Calculated properties

1. a-LaAlO3, reaction Al-O + H2S → Al-SH + H-O of one molecule with one Al-O bond, FS, typical bond of 1.76 Å, Al bonded to 4 O, leaving O to 2 Al and 1 La at 120° and 134° to it: r2SCAN+rVV10 (remark: a learned potential made the glass; other bonds change too; the molecule falls apart with no barrier; the attacked bond doesn't fully break) separation between the Al under attack and the departing O 1.87 Å, distance from the molecule-derived S to the attacked Al site 2.71 Å, S(molecule)–H(transferred) distance 3.11 Å, O(leaving)–H(transferred) distance 0.99 Å